Simulation summary

rev-vdW-DF2 run on Rh(acac)(CO)₂ on the Si-precovered Rh(211) slab, 4.5 Si nm⁻², 1.78 nm² cell, acac: acetylacetonate finished: longest C-O bond length within the adsorbate = 1.45 Å, Rh-O bond length within the adsorbate = 2.18 Å, longest Rh-C bond length within the adsorbate = 2.16 Å